First-principles data

Within r²SCAN, Ge on Al's site next to Hf on Al's site in alpha-Al2O3 (R-3c) (charge 0) is found to have a Bader charge of O (mean over 3 atoms 1.9 Å from the defect's centre) of -1.53 e, a Bader charge of O (mean over 3 atoms 2.6 Å from the defect's centre) of -1.55 e, a Bader charge of Al (mean over 2 atoms 2.9 Å from the defect's centre) of 2.52 e, a Bader charge of O (mean over 3 atoms 3.0 Å from the defect's centre) of -1.60 e and a Bader charge of Al (mean over 3 atoms 3.1 Å from the defect's centre) of 2.52 e.
Within r²SCAN, a complex of Si-site Al and Si-site Al in tetragonal HfSiO4 (I4_1/amd, No. 141) (charge state 0) is found to have a Bader charge of O (one atom 1.5 Å from the defect's centre) of -0.79 e, a Bader charge of O (one atom 1.7 Å from the defect's centre) of -0.80 e, a Bader charge of O (mean over 2 atoms 2.0 Å from the defect's centre) of -1.44 e, a Bader charge of O (one atom 2.2 Å from the defect's centre) of -1.42 e, a Bader charge of O (one atom 2.3 Å from the defect's centre) of -1.44 e and a Bader charge of Hf (one atom 2.8 Å from the defect's centre) of 2.72 e.
Within r2SCAN on r2SCAN+rVV10 geometries, a surface O atom (bonded to H and Si, and to Hf of the adsorbate; donating an H bond to O; 0.4 Å below the adsorbate-free surface's top heavy atom) beside intact adsorbed Hf(OiPr)4 on a-SiO2 functionalized with OH at 4.1 groups/nm² (surface coverage 0.34 nm⁻²) (remark: one small patch, and a learned potential made the glass; the surface is metastable, as it has a lower form; at best metastable, as a reacted form is lower) is found to have a Bader charge of O (ground state) of -1.49 e and a Bader charge of O (with the core hole, counting its charge) of -0.93 e.
Within r2SCAN on r2SCAN+rVV10 geometries, a surface O atom (bonded to 2 Ti, and to Hf of the adsorbate; 1.0 Å below the adsorbate-free surface's top heavy atom; one of 2 alike) beside intact adsorbed Hf(NMe2)4 on OH-terminated anatase TiO2(001) (4.7 terminal OH nm⁻²) (surface coverage 0.78 nm⁻²) (remark: the real surface's full reconstruction is left out; at best metastable, as a reacted form is lower) is found to have a Bader charge of O (ground state) of -1.23 e, a Bader charge of O (with the core hole, counting its charge) of -0.79 e and a range of the initial-state O 1s shifts over the like atoms (highest less lowest) of 0.23 eV.
Within r2SCAN on r2SCAN+rVV10 geometries, a surface O atom (bonded to 2 Zr, and to O of the adsorbate; 0.3 Å below the adsorbate-free surface's top heavy atom) beside adsorbed atomic O on hydroxylated monoclinic ZrO2(-111) surface (4.5 bridging OH/nm²) (surface coverage 0.75 nm⁻²) (remark: a bond of the surface opens; less sure, as electrons probably drifted into a level that the hole pulls down) is found to have a Bader charge of O (with the core hole, counting its charge) of -0.38 e.
A complex of Hf-site Mg and Hf-site Ti in monoclinic HfO2 (charge state 0) was studied in r²SCAN, where its Bader charge of O (one atom 1.2 Å from the defect's centre) equals -1.30 e, its Bader charge of O (one atom 1.9 Å from the defect's centre) equals -0.73 e, its Bader charge of O (one atom 2.3 Å from the defect's centre) equals -1.25 e, its Bader charge of O (one atom 2.6 Å from the defect's centre) equals -1.38 e, its Bader charge of O (one atom 2.9 Å from the defect's centre, the lower in value of 2 sorts there) equals -1.33 e and its Bader charge of O (one atom 2.9 Å from the defect's centre, the higher in value of 2 sorts there) equals -1.25 e.
Ge-site vanadium in rutile GeO2 (P4_2/mnm, No. 136) (charge state +1) was studied in r²SCAN, where its Bader charge of O (mean over 6 atoms 1.9 Å from the defect's centre) equals -1.17 e, its Bader charge of Ge (mean over 2 atoms 2.9 Å from the defect's centre) equals 2.58 e and its Bader charge of O (mean over 7 atoms 3.4 Å from the defect's centre) equals -1.29 e.
Within r2SCAN on r2SCAN+rVV10 geometries, a surface O atom (bonded to C of the adsorbate; accepting an H bond from O; 0.6 Å above the adsorbate-free surface's top heavy atom) beside reacted CO (turned into CHO2 (with OH from the slab, on Ge)) on Ge(100)-(2×1):H,OH with one of each on every dimer and all OH along the same edge of the row (surface coverage 0.78 nm⁻²) (remark: other products may be lower) is found to have a Bader charge of O (ground state) of -1.23 e.
Ti on In's site next to Zn on In's site in bixbyite In2O3 (Ia-3) (charge 0, on the In site with 6 O at 2.18 Å and the In site with 6 O at 2.13 to 2.23 Å) was studied in r²SCAN, where its Bader charge of O (one atom 3.0 Å from the defect's centre) equals -1.28 e, its Bader charge of O (mean over 2 atoms 3.6 Å from the defect's centre) equals -1.29 e, its Bader charge of O (one atom 3.7 Å from the defect's centre) equals -1.29 e, its Bader charge of In (one atom 3.8 Å from the defect's centre) equals 1.94 e, its Bader charge of O (one atom 4.3 Å from the defect's centre) equals -1.28 e and its Bader charge of In (one atom 4.5 Å from the defect's centre) equals 1.93 e.
an additional O atom in a-WSi2 (in one cell, at the most stable site, with nearby atoms Si 1.68, Si 1.71, W 2.29 Å away) was studied in r²SCAN (remark: a learned potential made the glass), where its Bader charge of O equals -1.62 e, its rough partial volume of O equals 12.8 Å³ and its largest displacement of a host atom (one of Si) equals 1.41 Å.
Within r2SCAN on r2SCAN+rVV10 geometries, an O atom (in C5H7O2; bonded to C, and to Ga of the surface; accepting an H bond from O) of reacted acetylacetone (enol) (split into C5H7O2 (on Ga) and H (on O)) on hydroxylated β-Ga2O3(010), with 5.8 terminal OH and 5.8 bridging OH per nm² (coverage 0.73 per nm²) (remark: other products may be lower) is found to have a Bader charge of O (ground state) of -1.25 e, a Bader charge of O (with the core hole, counting its charge) of -0.75 e and an adsorbate's gain of Bader electrons with the core hole (which overstates the charge transfer) of 0.17.
Within r²SCAN, a complex of a B antisite on the N site and N-site O in h-BN (at the measured lattice, charge -1, atom: O with 3 B at 1.44 to 1.59 Å, part of the defect) is found to have a Bader charge of O (ground state) of -1.63 e.